DFT results

AlB3N3As [Pm], neutral N vacancy (site 2 of 3), 32-atom cell, from the pure elements / DFT-PBEsol / defect formation energy: 3.6 eV